{"formula": "reaction TiCl* + H* → Ti* + HCl* on Si-terminated C49-TiSi2(021) (axes a < c < b)", "xc": "r²SCAN+rVV10//rev-vdW-DF2", "remark": "the same calculation in rev-vdW-DF2 missed its lab check", "activation barrier with respect to the separately adsorbed reactants [eV]": 2.73}
{"formula": "zinc-blende InP", "sg": "F-43m", "case": "Nb-on-In substitution", "xc": "DD-RSH-CAM", "luminescence band width at room temperature for capture of an electron by the defect with charge +1 [eV]": 0.22}
{"formula": "MgIn", "sg": "P4/mmm", "xc": "RPBE", "remark": "not checked against measurements", "total EPC strength λ": 0.540, "λtr along the a axis": 0.451, "transport electron-phonon coupling constant λtr along c": 0.475, "logarithmic mean phonon energy, ω_log [meV]": 9.48}
{"formula": "α-cristobalite SiO2(101) with 4.9 single silanols per nm²", "case": "C atom (in C10H31N5Ta; bonded to 3 H and N; one of 10 alike) of reacted Ta(NMe2)5 (turned into C10H31N5Ta (with H from the slab, on O)), coverage 0.61 per nm²", "xc": "HSE06 ΔSCF on r²SCAN+rVV10 geometries", "remark": "its lab check passed, but had no case like this; other products may be lower", "EB(C 1s) (adsorbate-free surface E_vac = 0, calibrated to one experimental line) [eV]": 290.91}
{"formula": "H-covered GaN(0001)", "case": "reaction SiH2(g) + H* → SiH3* (insertion in a surface bond) at a surface Ga atom, H on three top atoms in four, 1.05 nm² cell", "xc": "ωB97M-V//r²SCAN+rVV10", "remark": "not checked against measurements; a structure isn't fully relaxed", "ETS − E(separated reactants) [eV]": -1.15}
{"formula": "reaction Cu(CH3N(CH3)CH2C(CH3)O)(dmap)* → Cu(dmap)* + CH3N(CH3)CH2C(CH3)O* on Cu(111)", "case": "dmap: 1-dimethylamino-2-propoxide", "xc": "harmonic transition-state theory on RPBE//rev-vdW-DF2", "remark": "no saddle was found on the path", "log10 of the rate constant of the forward reaction in s⁻¹ at 200 °C": 9.3, "log10 of the rate constant of the forward reaction in s⁻¹ at 300 °C": 10.0, "log10 of the rate constant of the forward reaction in s⁻¹ at 400 °C": 10.5, "log10 of the reverse rate coefficient in s⁻¹ per surface site at 300 °C, for unit coverages of the reacting species": 13.1}
{"formula": "formation of the ion–neutral complex InO⁺ from InOI by electron impact in the gas phase (other products: I + 2e⁻)", "xc": "r²SCAN-D4//ωB97X-D3(BJ)", "remark": "not checked against measurements", "minimum energy thermochemically required for the reaction at 0 K [eV]": 11.44}
{"formula": "gas-phase dissociation SiCl2(OEt) → SiCl(OEt) + Cl", "xc": "CCSD(T)//ωB97X-D3(BJ)", "remark": "not checked against measurements", "bond dissociation energy (BDE) at 0 K [eV]": 2.63}
{"formula": "low-density amorphous InGaZnO4 (4.75 g/cm³) with an O vacancy", "case": "168-atom supercell, sample 3", "xc": "HSE06 (relaxed in HSE06) + transition-state theory with r²SCAN prefactors", "remark": "a learned potential made the glass; not checked against measurements", "defect diffusivity at 100 °C in charge state +2, as log10(D in cm²/s)": -21.7, "defect diffusivity at 200 °C in charge state +2, as log10(D in cm²/s)": -17.1, "defect diffusivity at 300 °C in charge state +2, as log10(D in cm²/s)": -14.0, "defect diffusivity at 400 °C in charge state +2, as log10(D in cm²/s)": -12.0}
{"formula": "polar o-ZrO2 with 18.8% of the cations replaced by Bi and 4.69% of the O sites left vacant as compensation", "case": "zero stress, one Zr26Bi6O61 special quasirandom structure (SQS)", "xc": "r²SCAN+rVV10", "remark": "not checked against measurements; a more distorted form of the stress-free polar phase is lower", "a lattice parameter [Å]": 5.363, "unit-cell parameter b [Å]": 5.135, "unit-cell parameter c [Å]": 5.161}
{"formula": "a-In-Zn-O (cation ratio In:Zn = 1:5)", "case": "Zn atom (bonded to 4 O; 3.55 Å from the defect) at interstitial H (charge +1; as a hydroxyl; nearest metals Zn at 2.4 Å, Zn at 2.4 Å, Zn at 2.4 Å, Zn at 2.5 Å and Zn at 2.5 Å)", "xc": "HSE06 on r²SCAN geometries", "remark": "such values missed their lab check; a learned potential made the glass; the sign means little, as η is near 1", "⁶⁷Zn quadrupolar coupling constant C_Q [MHz]": -15.3}
{"formula": "Ga(NCO)3(g) dissociating to Ga(NCO)2(g) and NCO(g)", "xc": "PBE0-D3(BJ)//ωB97X-D3(BJ)", "remark": "not checked against measurements", "bond dissociation energy (BDE) at 0 K [eV]": 4.13}
{"formula": "an isolated pair of neutral Ti and Y atoms", "case": "lowest electronic state found, relative to the separate atoms", "xc": "scalar-relativistic Hartree-Fock", "remark": "not checked against measurements", "interaction energy ΔE_int at 0.6 Å [eV]": 861.7, "interaction energy ΔE_int at 0.7 Å [eV]": 523.3, "interaction energy ΔE_int at 0.8 Å [eV]": 322.7, "interaction energy ΔE_int at 0.9 Å [eV]": 202.0, "interaction energy ΔE_int at 1 Å [eV]": 130.6, "interaction energy ΔE_int at 1.1 Å [eV]": 85.72}
{"formula": "H_i in a-In-Ga-O (In:Ga = 1:1)", "xc": "HSE", "remark": "a learned potential made the glass; probably too shallow; leaves out levels buried in the valence band", "σ of the occupied KS level of H over sites, charge -1 [eV]": 0.23}
{"formula": "the gas-phase dissociative electron attachment e⁻ + TiCl3(OSiH3) → TiCl3 + SiH3O⁻", "xc": "r²SCAN-D4//ωB97X-D3(BJ)", "remark": "not checked against measurements", "minimum energy thermochemically required for the reaction at 0 K [eV]": 1.75}
{"formula": "HfO2 (polar orthorhombic, Pca2_1) co-doped with Gd on 6.25% and Sc on 6.25% of cation sites, with charge-compensating vacancies on 3.12% of the O sublattice", "case": "zero stress, single Hf28Gd2Sc2O62 SQS, homogeneous polarization switching via the tetragonal phase", "xc": "HSE06 on r²SCAN+rVV10 geometries", "remark": "4f levels left out", "computed bandgap (at the transition state) [eV]": 5.64}